First-principles data

Crystal, Functional, Remark, ΔEex (exchange with a surface atom) [eV]
one adsorbed Fe atom on an Cu(110) substrate, r2SCAN+rVV10, "the adatom is metastable, as it's lower once it enters or rearranges the surface", -0.003